With PBE, we obtain for Ba2TaSnO6 (Fm-3m) (remark: doubtful: the cell and its end members may not have kept one structure) an enthalpy of mixing ΔH$_{mix}$ from the Pm$\bar{3}$m end members BaSnO$_{3}$ and BaTaO$_{3}$ of -45.53 meV/atom.